Simulation summary

crystal, space group, case, method, remark, result
CsNa2Bi, "P-3m1, No. 164", "(10-11)-oriented surface, d_slab = 8.9 Å", LDA, -, E_vac − E_CBM 2.73 eV
Ag5SnP2Se8, P1, far pair, HSE06, doubtful: it includes the strain energy of another functional's geometry, pair interaction energy E_int (negative values indicate attraction) -0.341 eV
Ru2CoNi3Al6, "P4mm, No. 99", -, r²SCAN, -, mean density of states in a window of roughly ±0.4 eV centred on E_F 0.405 states/eV per atom
YAgCuIn, "F-43m, No. 216", -, HSE06, -, mean density of states in a window of roughly ±0.4 eV centred on E_F 0.274 states/eV per atom
Zr4In2N, "I41/amd, No. 141", -, TM, -, mean density of states in a window of roughly ±0.4 eV centred on E_F 0.622 states/eV per atom
Al5P2As2Sb, "R3m, No. 160", "(11-20)-oriented surface, d_slab = 8.0 Å", LDA, -, ionization potential 5.30 eV
LaCo2SiP, "I4mm, No. 107", "B-on-P substitution, 1 out of 5", HSE06, doubtful: it relaxed to a cell whose proportions differ from the given one's by over 8%, substitutional energy 2.15 eV
TlCu2TaS4, "Pm, No. 6", "Sb-on-Ta substitution, 1 out of 4", LC-ωPBE, -, calculated widest gap in the density of states around E_F 7.086 eV; calculated energy gap between occupied and unoccupied states 7.086 eV
Ga2S2Te, "I41md, No. 109", "Li-on-Ga substitution, 1 out of 12", PBE0, -, calculated widest gap in the density of states around E_F 2.304 eV; calculated energy gap between occupied and unoccupied states 2.304 eV
TiCr, "P63/mmc, No. 194", "vanadium-on-Cr substitution, 1 out of 18", r²SCAN+rVV10, -, mean density of states in a window of roughly ±0.4 eV centred on E_F 1.308 states/eV per atom
Rb2ReI6, Fm-3m, "(111) surface, 6.5 Å film", r²SCAN+SOC, not the ground state; doubtful: it includes the strain energy of another functional's geometry, specific surface energy 0.06 J/m2
Ni2Si3, "P63/mmc, No. 194", "neutral Ni-site vacancy, 40-atom supercell", HSE12s, -, mean density of states in a window of roughly ±0.4 eV centred on E_F 0.220 states/eV per atom
La2NiCuSi4, Amm2, "neutral Si-on-Ni antisite, 32-atom cell, from the pure elements", MACE-MPA-0 (machine-learned potential), -, energy of formation 1.31 eV
Sr2PdNiAs4, "Amm2, No. 38", "(010)-oriented surface, d_slab = 11.1 Å", vdW-DF3-opt2, doubtful: it includes the strain energy of another functional's geometry, specific surface energy 1.00 J/m2
ZnSe, "R3m, No. 160", "Al-on-Zn substitution (site 1 of 3), 1 out of 12", r²SCAN, -, substitutional energy 1.38 eV
Au5Ag4Al, "P4/mmm, No. 123", "(110)-oriented surface, d_slab = 8.3 Å", r²SCAN+rVV10, doubtful: it includes the strain energy of another functional's geometry, specific surface energy 1.29 J/m2